Simulation summary

- Pt3O8 (space group R-3), +2% biaxial strain in the (0001) plane: TM volume 10.9 Å³/atom
- LaGa2 (space group P6/mmm), +2% uniaxial strain along [1-100], other dimensions held: DFT-PBEsol lowest optical phonon at the zone centre (negative if imaginary) 52.51 cm⁻¹
- ordered In0.5Al0.5P (space group P3m1): DFT-PBEsol volume 22.8 Å³/atom
- Ba2YZrO6 (space group C2/m), biaxially strained by +1.5% in the (010) plane: DFT-PBEsol volume 15.8 Å³/atom
- Xe (space group Fm-3m), at 8 GPa: r2SCAN+D3(BJ) hole mass (harmonic mean over directions) 0.679 m_e
- Ti10ON (space group P-1), +2% uniaxial strain along [001]: PET-OMat-S (machine-learned potential) volume 15.2 Å³/atom
- AgCd2GaS4 (space group Pmn21): PBEsol+D3(BJ) electron effective mass 0.13 m_e
- ZrAuGa (space group P-6m2): AM05 (remark: doubtful: it relaxed to a cell whose proportions differ from the given one's by over 8%) density of states within about 0.4 eV of the Fermi level 0.520 states/eV per atom
- Ba4Zr3TiO12 (space group P4/mmm), at p = 4 GPa: HSE03 calculated band gap 3.00 eV
- InBi (space group P4/nmm), +2% [110] uniaxial strain: MACE-MPA-0 (machine-learned potential) energy relative to the unstrained cell 0.901 meV/atom, uniaxial stress, positive in tension 0.460 GPa
- ZrNb2Mn (space group P4/mmm), +4.5% [110] uniaxial strain: DFT-PBEsol volume 16.8 Å³/atom
- ZnHg5S2Te4 (space group P3m1), on the lattice of CdHg5S2Te4: vdW-DF3-opt1 calculated band gap 0.00 eV